{"compound": "Na4UO5", "space_group": "I4/m", "system": "(001) surface, 9.2 Å film", "method": "DFT (PBEsol)", "surface energy per unit area [J/m2]": 0.55}